First-principles data

At the r2SCAN level, Br2CsIn (Amm2) shows a total magnetic moment per atom of 0.00 μB per atom.

At the r2SCAN level, BaHgPb (P-3m1) shows a density of 8.61 g/cm3, an atomisation energy per atom of 2.39 eV per atom and a N(E_F) of 0.357 per eV per atom.

According to vdW-DF3-opt2, BiLuSe3 (P21/m) has an E_f of -1.06 eV per atom.

At the r2SCAN level, AlScZn (Imma) shows a ratio of the DOS at E_F to the average DOS on the fuller side of 1.38 and an average density of states on the fuller side of 0.53 per eV per atom.